DFT results

Formula, Space group, Theory, Result
BaCo₂Ge, P6₃/mmc, HISS, density of states within about 0.2 eV of the Fermi energy 0.220 states/eV per atom; spin polarization around the Fermi energy 11.31 %; max. atomic spin moment ms 1.953 Bohr magnetons
Mn₂CoS₂O₄, Cm, r2SCAN+rVV10, shortest bond length from Co to its first coordination sphere 1.890 angstrom; longest center-to-vertex distance in the Co coordination polyhedron 1.902 angstrom